{"formula": "Pd1 Re3", "sg": "P63/mmc, No. 194", "xc": "r²SCAN", "ρ_calc [g/cc]": 18.96, "signed distance to the hull of all other phases (positive above) [meV/atom]": -59, "cohesive energy [eV per atom]": 6.74, "DOS(E_F) [per eV per atom]": 0.35}